First-principles data

DFT-PBEsol run on InGa4AsSb4 (space group Cm) finished: cell volume per atom = 28.4 Å³ per atom
vdW-DF2 run on tetragonal Au1 Ba1 Sc1 (space group P4/nmm) finished: DOS near EF (about ±0.4 eV) = 1.266 states/eV per atom
r2SCAN+rVV10 run on monoclinic Nb1 S4 Te4 W3 (space group Pm), W-site Sc (next to 1 S), site fraction 1/6 finished: unit-cell edge length a = 5.956 Å, b-axis lattice constant = 3.370 Å, c-axis lattice parameter = 13.65 Å, mean nearest-neighbor distance dNN of the dopant site = 2.423 Å, relative change in volume per atom = 1.632 %
DFT-PBEsol run on orthorhombic C1 Y3 (space group Immm), (010) face, 7.4-Å-thick slab finished: DOS near EF (about ±0.2 eV) = 1.044 states/eV per atom
DFT (r2SCAN) run on AgBC4P2N2 (space group Cmm2) finished: ΔEf = 0.56 eV atom⁻¹
vdW-DF2 run on β-Hg, neutral interstitial H, 32-atom supercell (remark: doubtful) finished: DOS near EF (about ±0.4 eV) = 0.188 states/eV per atom
DFT (LDA) run on monoclinic La1 Lu1 O12 W3 (space group Cc) (remark: doubtful: it includes the strain energy of another functional's geometry) finished: ΔEf = -2.95 eV atom⁻¹
DFT (r2SCAN) run on Mg5Ni (space group P-62m), neutral Mg-on-Ni antisite, 36-atom cell, Ni-rich finished: ΔEf = -0.05 eV
SevenNet-0 (machine-learned potential) run on RuIr3Co2 (space group P-1) (remark: not the ground state) finished: VRH shear modulus G = 57.26 GPa, Hill-averaged Young's modulus = 160.5 GPa, ν (Hill average) = 0.402, polycrystalline longitudinal elastic wave velocity vl = 4.603 km s⁻¹, transverse acoustic velocity vT in polycrystalline form = 1.866 km s⁻¹, elastic Debye temperature θD = 264.9 K
hybrid DFT (HSE06) run on wurtzite InSb (space group P63mc), In-site Cd, x_Cd = 6.25% finished: calculated widest gap in the density of states around EF = 0.338 eV, calculated energy gap between occupied and unoccupied states = 0.000 eV [experiment: undoped InSb (zincblende, F-43m): band gap 0.18 eV (298 K)]
hybrid DFT (HSE06) run on monoclinic N2 O1 Zr2 (space group C2/m), (110) face, 11.7-Å-thick slab finished: CBM depth below vacuum = 2.76 eV
rMS-RPBEl run on monoclinic Ag4 Al1 Ga3 S8 (space group C2) finished: average electron effective mass = 0.19 m₀
HSE06+D3(BJ) run on In3GaSe3S (space group R3m), neutral S-on-Se antisite (site 3 of 3), 32-atom cell finished: calculated widest gap in the density of states around EF = 1.310 eV, calculated energy gap between occupied and unoccupied states = 1.310 eV
r2SCAN+D3(BJ) run on monoclinic Cl1 Ga1 (space group C2/m), two-dimensional crystal, 4L finished: CBM depth below vacuum = 3.97 eV
r2SCAN+D3(BJ)-ATM run on CaPt2GaSi (space group P4/nmm) finished: DOS near EF (about ±0.2 eV) = 0.526 states/eV per atom
hybrid DFT (HSE06) run on hexagonal As1 La1 Pt1 (space group P63/mmc), Pt-site Al, site fraction 1/8 finished: DOS near EF (about ±0.4 eV) = 0.383 states/eV per atom